| compound | space group | functional | near-Fermi-level density of states (DOS, window half-width ≈ 0.4 eV) [states/eV per atom] |
|---|---|---|---|
| tetragonal Y8Si5As | I-4, #82 | HSE03 | 0.558 |